{"formula": "Si0.5Ge0.5(100)-(2×1), with one Cl on each dimer atom", "case": "etch step (*Si)GeCl3 → *SiCl + GeCl2(g) (GeCl2 leaving; once the site has reacted with 2 HCl), at the Ge that starts bonded to Cl at 2.15, Cl at 2.15, Cl at 2.15 and Si at 2.43 Å, whose 2.15 Å bond breaks, whose 2.43 Å bond breaks, 1.22 nm² cell", "xc": "RPBE//r2SCAN+rVV10", "remark": "not checked against measurements; includes the strain of a crowded layer; may include the relief of strain in an etched pit; one random arrangement of the alloy", "reaction energy to the pre-desorption adsorbed state [eV]": -1.08}
{"formula": "N_i near the SiO2/Si3N4 interface", "case": "a-Si3N4, distance to interface 1 = 1.3 Å, q = +1: bonds to 1 N + 1 Si, q = -1: bonds to 1 N + 2 Si", "xc": "HSE06", "remark": "one site in one model", "spin-only total magnetic moment of the supercell, charge state 0 [μB]": 1, "distance from the N atom to its nearest bonded neighbour, N, charge state 0 [Å]": 1.341, "IAO charge on the nitrogen atom (q = 0) [e]": -0.54, "largest atomic Hirshfeld spin population, on N, charge state 0 [μB]": 0.55}
{"formula": "a-In-Ga-O (cation ratio In:Ga = 2:1)", "case": "Ga atom (bonded to 5 O at 1.84 to 2.05 Å), defect-free, melt-quenched sample 8", "xc": "r2SCAN", "remark": "such values missed their lab check; a learned potential made the glass", "C_Q(⁷¹Ga) [MHz]": -10.9, "electric-field-gradient (EFG) asymmetry η": 0.65}
{"formula": "(-111)-oriented monoclinic HfO2 after surface hydroxylation (2.3 × 10¹⁴ terminal and 2.3 × 10¹⁴ bridging OH groups/cm²)", "case": "C atom (in C3NiO3; bonded to O and Ni; one of 2 alike) of the adsorbed product of the step Ni(CO)4 → Ni(CO)3* + CO, adsorption density 0.76 nm⁻²", "xc": "HSE06 ΔSCF on r2SCAN+rVV10 geometries", "remark": "its lab check passed, but had no case like this; the product may have lower forms; less sure, as electrons probably drifted into a level that the hole pulls down", "C 1s BE (vs. E_vac of the adsorbate-free surface, one-point calibration to experiment) [eV]": 292.83}
{"formula": "CO/α-Al2O3(1-102), hydroxylated (terminal OH: 4.1 nm⁻², bridging OH: 4.1 nm⁻²)", "case": "molecularly adsorbed at 0.82 per nm²", "xc": "r2SCAN+rVV10", "deformation energy of the surface [eV]": 0.17, "adsorbate distortion energy [eV]": 0.00, "interaction energy between the deformed adsorbate and the deformed surface [eV]": -1.00, "non-local van der Waals contribution to the adsorption energy [eV]": -0.16, "change in vibrational zero-point energy (ZPE) due to adsorption [eV]": 0.07, "highest harmonic vibrational frequency of the adsorbate [cm-1]": 2227}
{"formula": "ZB InP", "case": "nearest-neighbor Si_In–v_P pair, charge +1, Cs symmetry, local vibrational mode: the highest of 5", "xc": "r2SCAN", "fraction of the mode's kinetic energy localized on the defect's Si atom": 0.56, "fraction of the mode's kinetic energy on a P atom 2.29 Å from the defect's Si atom (larger fraction of 2 such atoms)": 0.22, "lower of the kinetic energy distribution (KED) fractions for the 2 phosphorus atoms 2.29 Å from the defect's silicon": 0.19, "angle between ⟨110⟩ and the displacement of the defect Si atom [deg]": 3}
{"formula": "the reactant complex of the gas-phase protolysis NiCl2 + HI → NiClI + HCl", "case": "triplet", "xc": "ωB97X-D3(BJ)", "d(H–Cl) for the bond formed by the reaction [Å]": 3.25, "MBO of the H–Cl bond that forms in the reaction": 0.00}
{"formula": "wurtzite InN", "sg": "P63mc", "case": "Ti_In defect, N_defect = 1e20 cm^-3, charge state +1, free-carrier scattering omitted", "xc": "r2SCAN + T-matrix and Boltzmann transport", "remark": "this method missed its lab check on dopants that give free carriers; the defect's scattering is probably a little low", "average phonon-defect scattering rate at 0.5 THz [ns⁻¹]": 0.0098, "average phonon-defect scattering rate at 1 THz [ns⁻¹]": 0.17, "average phonon-defect scattering rate at 1.5 THz [ns⁻¹]": 0.98, "average phonon-defect scattering rate at 2 THz [ns⁻¹]": 3.6, "average phonon-defect scattering rate at 3 THz [ns⁻¹]": 30, "average phonon-defect scattering rate at 4 THz [ns⁻¹]": 57}
{"formula": "interstitial O atom near the interface of Al2O3 with GaN(0001)", "case": "0.1 Å into the amorphous Al2O3 from interface 2, the N face, (000-1), of GaN against Al2O3, bonded to 3 Al at charge 0, bonded to 3 Al at charge -2", "xc": "r2SCAN", "remark": "one site in one model; includes a wider rearrangement of the stack; the defect moves or rebonds away from this site; not converged with the cell's size; its depth differs with its charge; the same calculation in HSE06 missed its lab check", "effective correlation energy U_eff at charge state -1 [eV]": -0.42}
{"formula": "F-covered α-cristobalite SiO2(101), 4.9 F per nm²", "case": "etch step (*O)2SiF2 + Cl(g) → (*O)SiClF2 + *O• (Cl• breaking the Si-O back bond, from the Si side; once the site has reacted with 1 HF), 1.63 nm² surface cell", "xc": "r2SCAN+rVV10", "remark": "not checked against measurements; without the halogen atom's spin-orbit coupling", "E_ads of the reactant prior to reaction (more negative = stronger binding) [eV]": -0.24, "reaction energy relative to the separated reactants [eV]": 0.86}
{"formula": "gaseous IrOBr2", "case": "name: dibromooxoiridium", "xc": "G0W0@ωB97X-D3(BJ)//ωB97X-D3(BJ)", "remark": "not checked against measurements", "binding energy of the occupied level numbered 7 from the HOMO, degenerate sets counted once [eV]": 11.7, "binding energy of the occupied level numbered 8 from the HOMO, degenerate sets counted once [eV]": 12.0, "binding energy of the occupied level numbered 9 from the HOMO, degenerate sets counted once [eV]": 12.0, "binding energy of the occupied level numbered 10 from the HOMO, degenerate sets counted once [eV]": 12.6, "binding energy of the occupied level numbered 11 from the HOMO, degenerate sets counted once [eV]": 12.7, "binding energy of the occupied level numbered 12 from the HOMO, degenerate sets counted once [eV]": 14.1}
{"formula": "fluorinated bixbyite In2O3(111), with 3.4 F per nm²", "case": "reaction In* + THF(g) → In(THF)* at a top In atom (originally bonded to 3 O and 3 F), 1.78 nm² cell", "xc": "r2SCAN+rVV10", "remark": "not checked against measurements; a state may be metastable", "reaction energy of ligand uptake [eV]": -0.73}
{"formula": "the reaction Ru(C2H5)(CO)2* → Ru(CO)2* + C2H5* on Ru(0001)", "xc": "harmonic transition-state theory on rev-vdW-DF2", "remark": "this method missed its lab check on barriers; a ligand is bound by another atom than usual", "log10(k_rev/s⁻¹) at 300 °C, per site at unit coverages": 6.0}
{"formula": "Ge(100)-(2×1), with one Br on each dimer atom", "case": "etch step H(g) → H (on the site's neighbour Ge), with the surface's Ge-Ge parted (the first reaction of H• near the Ge-Ge back bond of (*Ge)2(*GeBr)GeBr), 1.28 nm² cell", "xc": "r2SCAN+rVV10", "remark": "not checked against measurements", "E_ads = E(surface + reactant) − E(surface) − E(reactant) [eV]": -0.10, "product energy relative to the separated reactants [eV]": -1.06}
{"formula": "SiI3N(CH3)2 adsorbate on the Si termination of HfSi(210) (axis convention b < c < a)", "xc": "rev-vdW-DF2", "remark": "this method missed its lab check; an adsorbate has partly split; some starts fell apart, so it may be short-lived", "adsorption energy ΔE_ads (exothermic negative) [eV]": -2.52, "formation energy referenced to gas-phase CH4, NH3, SiH4, HI and H2 [eV]": -3.18}
{"formula": "gas-phase dissociative ionization e⁻ + TeMe(NiPr2) → Te(NiPr2)⁺ + CH3 + 2 e⁻", "xc": "ωB97M-V//ωB97X-D3(BJ)", "remark": "not checked against measurements; a ground state's spin is unsure; spin-contaminated", "0 K thermochemical limit for the reaction [eV]": 9.22}
{"formula": "InGaZnO4", "case": "PKA on the O sublattice, layered, Ga/Zn-ordered structure, axes b < a < c, bonded to 3 In and 1 Zn, 182-atom cell at 0 K, kicked along [0.54 -0.85 1], 38° from pointing at a bonded neighbour, on a line that passes 0.7 Å from the O atom 4.7 Å ahead, one trajectory after a recoil of 18.8 eV", "xc": "r2SCAN molecular dynamics", "remark": "may be off, as a trajectory didn't conserve energy well", "displacement of the primary knock-on atom from its lattice site at 314.1 fs [Å]": 3.61, "displacement of the primary knock-on atom from its lattice site at 467.85 fs [Å]": 3.39}
{"formula": "restructured a-Si3N4 with NH2 and NH groups after adsorption of 1.7 HCl molecules per nm²", "case": "1.16 nm² surface cell", "xc": "r2SCAN+rVV10", "remark": "a rebuilt layer, which a real surface needn't reach; one patch of a glass that a learned potential made; the starting surface has a lower form", "mean QTAIM (Bader) atomic charge of added H bonded to 1 N [e]": 0.39}
{"formula": "gaseous SiF3(OSiMe3)", "case": "name: trifluoro(trimethylsiloxy)silane", "xc": "binary-encounter-Bethe (BEB) theory on G0W0 levels//ωB97X-D3(BJ)", "remark": "not checked against measurements", "total cross section for ionization by electron impact at 12 eV [Å²]": 0.134, "total cross section for ionization by electron impact at 15 eV [Å²]": 1.02, "total cross section for ionization by electron impact at 20 eV [Å²]": 4.65, "total cross section for ionization by electron impact at 30 eV [Å²]": 10.9, "total cross section for ionization by electron impact at 50 eV [Å²]": 16.7, "total cross section for ionization by electron impact at 70 eV [Å²]": 18.5}
{"formula": "diffusion of the N vacancy along the Σ13 (510)[001] symmetric tilt grain boundary in rock-salt TiN", "xc": "RPBE", "remark": "not checked against measurements", "defect segregation energy with respect to bulk TiN (negative = bound) [eV]": 0.06}
{"formula": "non-crystalline Al2O3 layer over a non-crystalline InGaZnO4 underlayer", "case": "Al atom (bonded to 4 O at 1.76 to 2.19 Å and 1 S at 2.16 Å; bonded to the added S; 3.1 Å into the amorphous Al2O3 from the interface) at an O vacancy with added S (charge 0; 5.3 Å into the amorphous Al2O3 from the interface) in a stack", "xc": "r2SCAN ΔSCF on HSE06 geometries", "remark": "atoms' shifts narrowly missed their lab check; one small model of the interface; the frozen core made Al's shifts 12% off in test molecules", "Al 2p core-level shift (CLS) referenced to the same atom in the defect-free cell [eV]": -0.30}
{"formula": "tetragonal (P42/nmc) Hf0.25Zr0.75O2 with Ti on 6.25% of the cation sites", "case": "stress-free, one quasi-random Zr23Hf7Ti2O64 cell", "xc": "PBEsol", "remark": "the same calculation in r2SCAN+rVV10 missed its lab check; the cell is held, and may deform if free", "mean static dielectric constant at fixed strain": 60.5, "smallest principal component of the clamped static dielectric tensor": 19.9, "intermediate principal value of the clamped static dielectric tensor": 76.3, "largest principal static εr at constant strain": 85.5}
{"formula": "reaction Ni(EtCp)2* → Ni(EtCp)* + (EtCp)* on Al-terminated Ni2Al3(10-11)", "xc": "rev-vdW-DF2", "remark": "this method missed its lab check; DFT didn't follow the whole path; the saddle is mainly another motion than the bond's breaking", "activation barrier relative to the adsorbed reactant [eV]": 0.87, "transition-state energy relative to the gas-phase reactant [eV]": -1.22}
{"formula": "the reaction N2H4* → 2 NH2* on Mo(110) precovered with 3.6 PF3 per nm²", "case": "1.12 nm² cell", "xc": "harmonic transition-state theory on RPBE//rev-vdW-DF2", "log10 of the forward rate coefficient in s⁻¹ at 200 °C": 10.1, "log10 of the forward rate coefficient in s⁻¹ at 300 °C": 10.7, "log10 of the forward rate coefficient in s⁻¹ at 400 °C": 11.1, "log10(k_rev/s⁻¹) at 300 °C, per site at unit coverages": -13.0}
{"formula": "bare rutile TiO2(110)", "case": "ordered monolayer of the carboxylic acid C13H23F3O2 (R-COOH → RCOO* + H*, R = 12,12,12-trifluorododecyl, H* on a surface anion), 3.49 molecules per nm², 2 per cell", "xc": "r2SCAN+rVV10 on rev-vdW-DF2 geometries", "remark": "this kind of calculation missed its lab check; sensitive to the slab's thickness; such changes were mostly too negative", "coating-induced vacuum level shift without band bending [eV]": -0.64}
{"formula": "oxygen interstitial defect in amorphous In-Ga-Zn oxide of metal composition In:Ga:Zn = 2:1:3", "case": "at a site where it rests at charge 0 as a peroxide ion, with O bonded to Zn at 1.95 Å, Zn at 2.13 Å, In at 2.24 Å, and O bonded to Zn at 2.02 Å, Ga at 2.16 Å, Zn at 2.47 Å", "xc": "r2SCAN", "remark": "a learned potential made the glass; not checked against measurements, and a related check on crystals missed; a single hole may be bound too weakly; one site in one model; a lower form of another sort isn't counted", "acceptor level (0/1-) below Ec [eV]": 0.26, "double acceptor level (1-/2-) below Ec [eV]": 1.06, "acceptor ionization energy (0/1-) [eV]": 0.85, "double acceptor level (1-/2-) above Ev [eV]": 0.04}
{"formula": "isolated Os adatom on Cu(111)", "xc": "RPBE", "remark": "the same calculation in r2SCAN+rVV10 missed its lab check on barriers", "minimum activation energy for surface diffusion by hopping [eV]": 0.037}
{"formula": "reaction HI* → H* + I* on Si-terminated PtSi(011) (axes b < a < c) precovered with 6.3 I per nm²", "case": "surface cell area 1.58 nm²", "xc": "rev-vdW-DF2", "remark": "the surface itself rearranges", "stretched I-H bond length in the TS geometry (bond breaking) [Å]": 1.82, "magnitude of the TS imaginary frequency with the slab atoms held fixed [cm-1]": 134, "net QTAIM charge on the adsorbate in the transition state [e]": 0.07, "ZPVE correction to the forward barrier height [eV]": -0.05}
{"formula": "Mn substituting for Ru at the Σ5 (210)[001] symmetric tilt grain boundary in CsCl-type RuAl", "case": "2.51 solute atoms per nm²", "xc": "PBEsol + Landauer transport", "remark": "the same calculation in r2SCAN missed its lab check on pure metals' clean boundaries; what a magnetic solute adds depends strongly on the functional; may not be converged", "additional specific resistance due to the solute [fΩ m²]": 0.33, "resistance–area product (RA) [fΩ m²]": 2.03, "mean probability of electron backscattering at the interface [%]": 73.1, "Landauer G/A [×10¹⁵ S/m²]": 0.3607}
{"formula": "O_i in a-In-Ga-O (In:Ga = 3:1)", "case": "site whose q = 0 relaxed structure is a peroxide, cation distances 2.11 Å (In) and 2.13 Å (In) for one O, 2.12 Å (In) and 2.14 Å (Ga) for the other", "xc": "DD-PBE0", "remark": "a learned potential made the glass; not checked against measurements, and a related check on crystals missed; one site in one model; includes a lasting rearrangement of the glass", "transition level (0/2-) below Ec [eV]": 1.15}
{"formula": "gas-phase ion-pair formation e⁻ + S(NMe2)2 → S(NMe2)⁻ + NMe2⁺ (rearranged) + e⁻", "xc": "CCSD(T)//ωB97X-D3(BJ)", "remark": "not checked against measurements", "0 K thermochemical limit for the reaction [eV]": 6.61}
{"formula": "(110) CoF2", "case": "reaction Co* + F* + Hhfac(g) → Co(hfac)* + HF(g) at a top Co atom (originally bonded to 5 F), 1.25 nm² surface cell", "xc": "r2SCAN+rVV10", "remark": "not checked against measurements", "reaction energy of ligand uptake [eV]": -0.91}